Computed values

(101̄0) α-quartz SiO₂ bearing 7.6 vicinal OH groups per nm², etch step (*O)3Si(OH) + HF(g) → (*O)2SiF(OH) + *OH (HF breaking the Si-O back bond), A_cell = 1.31 nm² by RPBE//r2SCAN+rVV10 (remark: not checked against measurements) => adsorption energy before reaction (negative if bound) -0.32 eV
H-covered AlN(0001)-2×2 with N adatoms, reaction B(C2H5)3(g) + H* → B(C2H5)2* + C2H6(g) (exchange with a surface group; the molecule's C atom bonds to the surface group's H atom, and the rest of the molecule stays on the surface) at a surface N adatom, A_cell = 1.00 nm² by HSE06-D3(BJ)//r2SCAN+rVV10 (remark: not checked against measurements; includes a rearrangement of the surface) => adsorption energy before reaction (negative if bound) -1.56 eV
glassy AlOF, ligand transfer F* + In(CH3)3 → CH3* + InF(CH3)2, which hands CH3 to a top Al atom (originally bonded to 4 F and 2 O), 1.39 nm² slab cell by ωB97M-V//r2SCAN+rVV10 (remark: not checked against measurements; one site of one small amorphous model; the starting site has a lower form) => adsorption energy before reaction (negative if bound) -1.42 eV, reaction energy (from the separated reactants to the separated products) 1.00 eV, reaction energy (from the separated reactants to the adsorbed products, before desorption) -0.05 eV, desorption energy of the gaseous product 1.05 eV
β-Si₃N₄(0001) with a mixed termination of 6.0 NH₂ nm⁻² and 6.0 NH nm⁻², etch step (*N)2(*NH)SiCl + HF(g) → (*N)2SiClF···*NH2 (HF adding across the Si-N back bond (to *NH)), A_cell = 1.50 nm² by RPBE//r2SCAN+rVV10 (remark: not checked against measurements) => adsorption energy before reaction (negative if bound) -0.47 eV
H-terminated Si(110) except at the reaction site, reaction GeCl4(g) → GeCl3* + Cl* (dissociative adsorption) at two top atoms that face each other across a trough (bare Si and bare Si), in-plane supercell area 1.25 nm² by rev-vdW-DF2//r2SCAN+rVV10 (remark: not checked against measurements) => adsorption energy before reaction (negative if bound) -0.37 eV, reaction energy (from the separated reactants to the product) -2.99 eV
(2×1) Ge(100) with one bromine atom chemisorbed on each atom of the surface dimers, etch step (*Ge)2(*GeBr)GeBr + NH3(g) → (*Ge)2(*GeBr)Ge(NH2) + HBr(g) (NH3 replacing Br), A_cell = 1.28 nm² by HSE06-D3(BJ)//r2SCAN+rVV10 (remark: not checked against measurements) => adsorption energy before reaction (negative if bound) -0.22 eV, reaction energy (from the separated reactants to the separated products) 0.88 eV, reaction energy (from the separated reactants to the adsorbed products, before desorption) 0.62 eV, desorption energy of the gaseous product 0.26 eV
4H-SiC(0001), with one H on each top Si atom, etch step (*C)3Si• + NF3(g) → (*C)3SiF + NF2(g) (the dangling bond taking F from NF3), 0.98 nm² cell by r2SCAN+rVV10 (remark: not checked against measurements; on the hexagonally stacked one of this polytype's two terraces) => adsorption energy before reaction (negative if bound) -0.15 eV, reaction energy (from the separated reactants to the separated products) -4.07 eV, reaction energy (from the separated reactants to the adsorbed products, before desorption) -4.20 eV, desorption energy of the gaseous product 0.12 eV
hydroxylated α-Al2O3(0001), with 5.1 terminal OH and 5.1 bridging OH per nm², reaction O-H* + Si2Cl6 → O-Si(SiCl3)Cl2* + HCl (first ligand exchange; SiCl3 = trichlorosilyl), 1.37 nm² cell by RPBE//r2SCAN+rVV10 (remark: not checked against measurements) => adsorption energy before reaction (negative if bound) 0.82 eV, reaction energy (from the separated reactants to the separated products) -0.07 eV, reaction energy (from the separated reactants to the separated products, at the best site found) -0.03 eV, reaction energy (from the separated reactants to the adsorbed products, before desorption) 0.47 eV, desorption energy of the gaseous product -0.54 eV